Calculated properties

| Compound | Case | Method | Remark | Calculated median gap at Γ with tail states [eV] |
|---|---|---|---|---|
| amorphous SiOₓ with x = 1.75 (modelled as Si40O70) | over 5 cells of 110 atoms | PBE0-D3(BJ) on r2SCAN+rVV10 geometries | the glass is a bond-switching model | 6.37 |
| Zr2Al2O7 glass | over 5 cells of 110 atoms | PBE0-D3(BJ) on r2SCAN+rVV10 geometries | a learned potential made the glass | 5.84 |
| Ta2O5 glass | over 5 cells of 105 atoms | PBE0-D3(BJ) on r2SCAN+rVV10 geometries | a learned potential made the glass | 5.52 |
| MgSiO3 glass | over 5 cells of 110 atoms | PBE0-D3(BJ) on r2SCAN+rVV10 geometries | a learned potential made the glass | 6.20 |